Calculated properties

Within DFT (PBE), a dimer-reconstructed surface with H–Si–Si(O)–H units, strained by −0.5 percent is found to have a strain and steric energy penalty of 1.11 eV per dimer and an ionization energy of 4.82 eV. the Si–Si dimer doubly occupied by chlorine (one atom on each side) under an applied strain of −1% was studied in DFT (PBE), where its strain and steric energy penalty equals 0.14 eV per dimer and its ionization energy equals 5.60 eV. HO–Si–S–Si(O)–OH dimers was studied in DFT (PBE), where its strain and steric energy penalty equals 0.63 eV per dimer and its ionization energy equals 5.65 eV. Within DFT (PBE), the Si–Si dimer with H₂N on the left atom and Cl on the right is found to have a strain and steric energy penalty of 0.03 eV per dimer. Within DFT (PBE), H3C–Si–O–Si(NH)–SH dimers at +1% strain is found to have a strain and steric energy penalty of 1.01 eV per dimer. H2N–Si–CH2–Si–OH dimers at +1.5% strain was studied in DFT (PBE), where its strain and steric energy penalty equals 0.28 eV per dimer. the Si(NH)–S–Si dimer terminated by HO (left) and OH (right) under −1% strain was studied in DFT (PBE), where its strain and steric energy penalty equals 1.00 eV per dimer and its ionization energy equals 4.62 eV. Within DFT (PBE), a surface of F–Si–CH₂–Si–Br dimers strained by +1% is found to have a strain and steric energy penalty of 0.54 eV per dimer and an ionization energy of 5.35 eV. the Si–NH–Si(NH)(O) dimer capped with NC– (left) and –F (right) at a strain of +1% was studied in DFT (PBE), where its strain and steric energy penalty equals 0.90 eV per dimer and its ionization energy equals 6.15 eV. the HO–Si(O)(O)–Si–CH₃ surface dimer under −1% strain was studied in DFT (PBE), where its strain and steric energy penalty equals 0.61 eV per dimer and its ionization energy equals 4.14 eV. the H₂N–Si(O)–Si–NH₂ surface dimer under +1% strain was studied in DFT (PBE), where its strain and steric energy penalty equals 0.76 eV per dimer and its ionization energy equals 3.97 eV. HO–Si(O)(O)–O–Si–OH dimers at +1% strain was studied in DFT (PBE), where its strain and steric energy penalty equals -0.26 eV per dimer.